First-principles data

When Na6MgF8 (space group Fm-3m) (element: Na, temperature: 800, vacancies: 0) is calculated with PET-MAD, by classical dynamics (remark: an upper limit), the log10 D*(Na) at 800 K (value or upper limit, perfect crystal, universal-potential MD) is -8.17 cm²/s and the base-10 logarithm of the sodium ionic conductivity (or its upper limit) in the pristine crystal at 800 K from molecular dynamics with a universal interatomic potential is -3.22 S/cm.